At the CCSD(T)//ωB97X-D3(BJ) level, the gas-phase EI fragmentation WO2F2 + e⁻ → [WO2F]⁺ + F + 2e⁻ (remark: not checked against measurements) shows a thermochemical threshold energy at 0 K of 15.73 eV.
According to B2GP-PLYP-D3(BJ)//ωB97X-D3(BJ), the gas-phase dissociative ionization e⁻ + InH2(tBu) → InH(tBu)⁺ + H + 2 e⁻ (remark: not checked against measurements) has a thermochemical threshold energy at 0 K of 8.80 eV.
According to ωB97M-V//ωB97X-D3(BJ), the gas-phase EI fragmentation HfFCl2 + e⁻ → [HfCl2]⁺ + F + 2e⁻ (remark: not checked against measurements) has a thermochemical threshold energy at 0 K of 14.31 eV.
At the CCSD(T)//ωB97X-D3(BJ) level, the gas-phase dissociative ionization e⁻ + Mg(NH2)(OiPr) → Mg(OiPr)⁺ (rearranged) + NH2 + 2 e⁻ (remark: not checked against measurements) shows a thermochemical threshold energy at 0 K of 10.69 eV.
At the PBE0-D3(BJ)//ωB97X-D3(BJ) level, Ir(allyl)(g) + e⁻ → Ir(g) + allyl⁻(g) (remark: not checked against measurements; includes a large, rough spin-orbit shift) shows a thermochemical threshold energy at 0 K of 2.60 eV.
According to r2SCAN-D4//ωB97X-D3(BJ), the gas-phase dissociative ionization e⁻ + MoH(CO)4 → MoH(CO)3 + CO⁺ + 2 e⁻ (remark: not checked against measurements) has a thermochemical threshold energy at 0 K of 15.52 eV.
At the B2GP-PLYP-D3(BJ)//ωB97X-D3(BJ) level, the Ge(OH) + O⁻ channel of DEA to gaseous GeO(OH) (remark: not checked against measurements) shows a thermochemical threshold energy at 0 K of 2.56 eV.
At the B2GP-PLYP-D3(BJ)//ωB97X-D3(BJ) level, the gas-phase EI fragmentation VOF2 + e⁻ → [VOF]⁺ + F + 2e⁻ (remark: not checked against measurements) shows a thermochemical threshold energy at 0 K of 14.30 eV.
According to B2GP-PLYP-D3(BJ)//ωB97X-D3(BJ), the gas-phase ion-pair formation e⁻ + Hacnac → CH3NHC(CH3)CHCO⁺ + CH3⁻ + e⁻ (parent molecule: 4-methylamino-3-penten-2-one) (remark: not checked against measurements) has a thermochemical threshold energy at 0 K of 9.05 eV.
According to ωB97M-V//ωB97X-D3(BJ), the gas-phase dissociative ionization e⁻ + SiH2(nPr) → SiH(nPr) + H⁺ + 2 e⁻ (remark: not checked against measurements) has a thermochemical threshold energy at 0 K of 16.18 eV.
According to PBE0-D3(BJ)//ωB97X-D3(BJ), the formation of the loosely bound complex Ga(OH2)⁻ and a free H atom by DEA to GaH(OH2) in the gas phase (remark: not checked against measurements) has a thermochemical threshold energy at 0 K of 2.21 eV.
At the B2GP-PLYP-D3(BJ)//ωB97X-D3(BJ) level, F atom elimination from OsOF3 upon gas-phase electron capture to leave the OsOF2⁻ anion (remark: not checked against measurements) shows a thermochemical threshold energy at 0 K of 1.29 eV.
According to r2SCAN-D4//ωB97X-D3(BJ), the gas-phase dissociative electron attachment e⁻ + TaMe2 → TaMe⁻ + CH3 (remark: not checked against measurements) has a thermochemical threshold energy at 0 K of 2.48 eV.
At the r2SCAN-D4//ωB97X-D3(BJ) level, the gas-phase ion-pair formation e⁻ + SbO2Br → SbO2⁺ + Br⁻ + e⁻ (remark: not checked against measurements; a ground state's spin is unsure) shows a thermochemical threshold energy at 0 K of 8.80 eV.
According to PBE0-D3(BJ)//ωB97X-D3(BJ), the capture of a free electron by vapor-phase Rh(NH2)(OAc)2 with dissociation to Rh(OAc)2⁻ + NH2 (remark: not checked against measurements) has a thermochemical threshold energy at 0 K of 0.31 eV.
At the CCSD(T)//ωB97X-D3(BJ) level, the gas-phase dissociative ionization e⁻ + ReO(NMe2) → Re(NMe2) + O⁺ + 2 e⁻ (remark: not checked against measurements; some of this molecule's thresholds have a large triples correction) shows a thermochemical threshold energy at 0 K of 20.43 eV.
At the ωB97M-V//ωB97X-D3(BJ) level, the capture of a free electron by vapor-phase PtCl2(CO) with dissociation to PtCl2⁻ + CO (remark: not checked against measurements) shows a thermochemical threshold energy at 0 K of -2.13 eV.
According to B2GP-PLYP-D3(BJ)//ωB97X-D3(BJ), the gas-phase dissociative electron attachment e⁻ + BCl(OtBu) → BCl + OtBu⁻ (remark: not checked against measurements) has a thermochemical threshold energy at 0 K of 2.54 eV.
At the B2GP-PLYP-D3(BJ)//ωB97X-D3(BJ) level, electron-impact ion-pair formation from gas-phase Ga(OH) giving Ga⁺ + OH⁻ (remark: not checked against measurements) shows a thermochemical threshold energy at 0 K of 8.91 eV.
At the r2SCAN-D4//ωB97X-D3(BJ) level, electron-attachment-induced dissociation of gaseous RhH into Rh⁻ and a neutral hydrogen atom (remark: not checked against measurements; an atom's spin-orbit lowering may be too small) shows a thermochemical threshold energy at 0 K of 1.94 eV.
At the r2SCAN-D4//ωB97X-D3(BJ) level, the gas-phase dissociative ionization e⁻ + MnCp2 → MnCp + Cp⁺ + 2 e⁻ (remark: not checked against measurements; a ground state's spin is unsure) shows a thermochemical threshold energy at 0 K of 11.11 eV.
At the PBE0-D3(BJ)//ωB97X-D3(BJ) level, the gas-phase ion-pair formation e⁻ + Cu(OH)(dmap) → Cu(OH)⁻ + dmap⁺ (rearranged) + e⁻ (dmap: 1-dimethylamino-2-propoxo) (remark: not checked against measurements) shows a thermochemical threshold energy at 0 K of 7.19 eV.
At the PBE0-D3(BJ)//ωB97X-D3(BJ) level, Cl atom elimination from NiOCl upon gas-phase electron capture to leave the NiO⁻ anion (remark: not checked against measurements; a ground state's spin is unsure) shows a thermochemical threshold energy at 0 K of 2.22 eV.
At the PBE0-D3(BJ)//ωB97X-D3(BJ) level, the gas-phase ion-pair formation e⁻ + EtC≡CEt → CH3CH2CC⁻ + C2H5⁺ + e⁻ (parent molecule: 3-hexyne) (remark: not checked against measurements) shows a thermochemical threshold energy at 0 K of 10.74 eV.
According to B2GP-PLYP-D3(BJ)//ωB97X-D3(BJ), the gas-phase dissociative electron attachment e⁻ + Zr(MeCp)Me(OMe) → Zr(MeCp)Me⁻ + OCH3 (remark: not checked against measurements; a ground state's spin is unsure) has a thermochemical threshold energy at 0 K of 4.85 eV.
According to B2GP-PLYP-D3(BJ)//ωB97X-D3(BJ), dissociative electron attachment to gas-phase TaCl4(NH2) forming NH2⁻ and TaCl4 (remark: not checked against measurements) has a thermochemical threshold energy at 0 K of 3.09 eV.
At the ωB97M-V//ωB97X-D3(BJ) level, the gas-phase EI fragmentation ScCl2I + e⁻ → [ScCl2]⁺ + I + 2e⁻ (remark: not checked against measurements) shows a thermochemical threshold energy at 0 K of 10.68 eV.
According to ωB97M-V//ωB97X-D3(BJ), the gas-phase dissociative ionization e⁻ + InMe3(C2H4) → InMe3 + C2H4⁺ + 2 e⁻ (remark: not checked against measurements) has a thermochemical threshold energy at 0 K of 10.51 eV.
At the r2SCAN-D4//ωB97X-D3(BJ) level, the gas-phase dissociative ionization e⁻ + NEt → C2H5 + N⁺ + 2 e⁻ (parent molecule: ethylnitrene) (remark: not checked against measurements) shows a thermochemical threshold energy at 0 K of 17.87 eV.
At the ωB97M-V//ωB97X-D3(BJ) level, the gas-phase ion-pair formation e⁻ + MoCl3(NCMe) → MoCl3⁻ + MeCN⁺ + e⁻ (NCMe: acetonitrile) (remark: not checked against measurements) shows a thermochemical threshold energy at 0 K of 10.11 eV.
According to r2SCAN-D4//ωB97X-D3(BJ), the gas-phase dissociative electron attachment e⁻ + Rh(Me-amd)2 → Rh(Me-amd)⁻ + Me-amd (Me-amd: N,N'-dimethylacetamidinato) (remark: not checked against measurements; a ground state's spin is unsure) has a thermochemical threshold energy at 0 K of 3.61 eV.
At the PBE0-D3(BJ)//ωB97X-D3(BJ) level, the gas-phase EI fragmentation IrI(CO)3 + e⁻ → [Ir(CO)3]⁺ + I + 2e⁻ (remark: not checked against measurements) shows a thermochemical threshold energy at 0 K of 10.76 eV.